At the ωB97X-D3(BJ) level, gaseous Ir(EtCp)(CO)⁻ (doublet, anion of: carbonyl(ethylcyclopentadienyl)iridium) shows a zero point energy (ZPE) of 4.012 eV.
At the CCSD(T)//ωB97X-D3(BJ) level, the gas-phase DEA pathway of GeCl2(NH2) with GeCl2⁻ as the ionic fragment and NH2 as the neutral fragment (remark: not checked against measurements) shows a 0 K thermochemical limit for the reaction of 0.19 eV.
At the r²SCAN+rVV10 on r²SCAN geometries level, the recoil ejection of SiH from the surface of Si(111), with one H on each top Si atom, then modified (added H: 1.7 per nm²) (center-of-mass impulse on SiH along the outward normal, with its Si atom 1.50 Å below the highest atom and 3 Si-Si bonds to the substrate, cell area 1.15 nm², T = 0 K) (remark: the same calculation in r2SCAN missed its lab check on differences between elements' cohesive energies) shows an energy cost of removing a neutral SiH group with both fragment and surface held rigid of 7.39 eV.
According to CCSD(T)//ωB97X-D3(BJ), the gas-phase DEA channel BCl2(AsH3) + e⁻ → BCl(AsH3)⁻ (rearranged) + Cl (remark: not checked against measurements) has a 0 K thermochemical limit for the reaction of 0.64 eV.
At the HSE06-D3(BJ)//r²SCAN+rVV10 level, the reaction O-H* + HfCp(NMe2)3 → O-Hf(C5H5)(NMe2)2* + HNMe2 (HfCp(NMe2)3 = (cyclopentadienyl)tris(dimethylamido)hafnium) at a full inhibitor layer of 1,3-dimethylimidazol-2-ylidene (bound by IMe + H* → C5H9N2*; 0.7 per nm²) on a-SiO2 (4.1 OH/nm²) (cell footprint 1.45 nm²) (remark: not checked against measurements; one patch of a glass that a learned potential made; the separated products may be too high; the slab has a lower form) shows a reaction energy from the separated reactants to the separated products of -1.83 eV.
At the rev-vdW-DF2 level, substitutional Ti at the Ni site 4.0 Å below the Ni/Si-terminated NiSi(111) surface (lattice constants ordered b < a < c) (remark: this method missed its lab check on pure metals) shows a formation energy of substitutional Ti on the Ni site, referenced to solid Ti and ferromagnetic solid Ni of 1.12 eV.
At the r²SCAN+rVV10 level, interstitial Co inside the layer in free-standing monolayer 2H-MoTe2 (remark: the carrier is lower when delocalised; such values missed their lab check) shows a (-1/-2) level relative to the valence band maximum of 2.05 eV, a (-1/-2) level's depth below the conduction band minimum of -0.88 eV and a (-1/-2) charge transition level relative to the vacuum level of -3.02 eV.
According to rev-vdW-DF2//r²SCAN+rVV10, the reaction Ga* + HCOOH(g) → Ga(HCOO)* + H* (on O) at a top Ga atom (originally bonded to 3 O) on bare β-Ga2O3(010) (1.37 nm² cell) (remark: not checked against measurements; the surface is metastable, as it has a lower form) has an energy of reaction for ligand uptake of -3.06 eV.
According to optB88-vdW//r²SCAN+rVV10, the reaction WF6 → WF5* + F* (opening one of the surface's Si-N bonds) on amorphous Si3N4 with surface densities of 4.3 NH2 and 4.3 NH per nm² (cell footprint 1.16 nm²) (remark: r2SCAN+rVV10 missed its lab check on barriers; a higher saddle may lie on the way; an unconfirmed saddle; its edge-sharing tetrahedra may be unusually reactive; one patch of a glass that a learned potential made; the adsorbed molecule has a nearly broken bond; the slab has a lower form) has an activation energy Ea referenced to the adsorbed state of 0.74 eV.
At the HSE06 on r²SCAN geometries level, the recoil ejection of Ge from the surface of bare Ge(111), with adatoms and rest atoms (2×2) (kick along the outward normal to the Ge atom, which has 3 Ge-Ge bonds to the surface and lies 0.73 Å below the highest atom, 1.66 nm² cell at 0 K) (remark: the same calculation in r2SCAN missed its lab check on differences between elements' cohesive energies) shows a neutral Ge removal energy at frozen geometry of 5.46 eV.
According to LC-ωPBE-D3(BJ)/SMD//B3LYP-D4, the aqueous oxidation of the Si-Si bond of SiH-Si across the dimer of a nine-atom cage cut from Si(100) and capped with H (a cluster model of silicon) by H2O2 (multistep oxidation in 1 M etchant with 3 extra explicit solvent waters) (remark: this method missed its lab check) has a Gibbs free energy of the reactant complex relative to the separated reactants at 25 °C of 25.5 kJ mol⁻¹, a ΔG of the pre-cleavage intermediate measured from the separated reactants at 25 °C of 115.5 kJ mol⁻¹, a Gibbs free energy change from the free reactants to the second transition state (Si–O bond forms as the Si–Si and O–O bonds break) at 25 °C of 138.6 kJ mol⁻¹ and a G(product complex) − G(separated reactants) at 25 °C of -441.6 kJ mol⁻¹.
According to optB88-vdW//rev-vdW-DF2, CH3CH(CH2)CH3(a) → CH3C(CH2)CH3(a) + H(a) on the Al-terminated (100) face of RuAl (remark: the same calculation in rev-vdW-DF2 missed its lab check) has an ETS − EIS, with the adsorbed reactant as initial state of 0.91 eV.